formula & space group & theory & remark & formation energy referenced to the P63mc phases of BP and AlP [meV/atom] \\
\hline
AlBP2 & Cm & r²SCAN+D4 & doubtful: it includes the strain energy of another functional's geometry & 181.8 \\